Calculated properties

With binary-encounter-Bethe (BEB) theory on G0W0 levels//ωB97X-D3(BJ), we obtain for gaseous AlH2(iBu) (name: dihydrido(isobutyl)aluminium) (remark: not checked against measurements) an electron-impact TICS at 70 eV of 16.0 Å², an electron-impact TICS at 100 eV of 15.2 Å², an electron-impact TICS at 200 eV of 11.7 Å², an electron-impact TICS at 500 eV of 6.66 Å² and an electron-impact TICS at 1000 eV of 3.99 Å².